We ran ωB97X-D3(BJ) on gas-phase ligand exchange between CrO₂Cl₂ and AlH(CH₃)₂ to form CrH(O)₂Cl and Al(CH₃)₂Cl (remark: a species has a lower, rearranged form) and found that its d(Cr–H) of the new bond in the first product is 1.55 angstrom, its Cr–H Mayer bond order in the first product (new bond) is 0.83 and its Hirshfeld charge q(Cr) in the first product is 0.69 e.